First-principles data

compound; system; functional; remark; result
Si(110), with one H on each top Si atom; "etch step (*Si)Si(OH)3 + H2O(g) + H2O(g) → *SiH + H2O(g) + Si(OH)4(g) (H2O breaking the last Si-Si back bond, with a second H2O as the proton's relay; once the site has reacted with 2 H2O), 1.25 nm² cell"; transition-state theory on HSE06-D3(BJ)//r2SCAN+rVV10 with a ωB97M-V cluster correction; "r2SCAN+rVV10 missed its lab check on barriers; a lower path may exist; in some methods the barrier is that of a needless saddle; the relay never takes the proton; this method's largest rise lies between other states"; "log10 of the rate constant in s⁻¹ for reaction from the adsorbed state at 25 °C -9.8; log10 of the rate constant in s⁻¹ for reaction from the adsorbed state at 250 °C -0.5; log10 of the rate constant in s⁻¹ for reaction from the adsorbed state at 600 °C 4.5"
amorphous Si2N2O surface bearing 1.7 NH2 groups, 3.4 OH groups and 3.4 NH groups per square nanometer; etch step (*NH)2(*O)Si(OH) + HCl(g) → (*NH)2SiCl(OH) + *OH (HCl breaking the Si-O back bond), at the Si that starts bonded to O at 1.62, O at 1.66, N at 1.70 and N at 1.73 Å, whose 1.66 Å bond breaks, 1.18 nm² cell; r2SCAN+rVV10; "its edge-sharing tetrahedra may be unusually reactive; one patch of a glass that a learned potential made; one site of one small amorphous model; the surface is metastable, as it has a lower form"; change in outward dipole moment per cell from the initial surface to the adsorbed products 0.04 e Å